[r²SCAN+SOC] Zr4AuN3 (space group P6_3/mmc), neutral nitrogen vacancy defect (Vac_N) (site 2 of 2), 48-atom cell: density of electronic states g(E) within roughly 0.4 eV on either side of the Fermi level = 0.417 states/eV per atom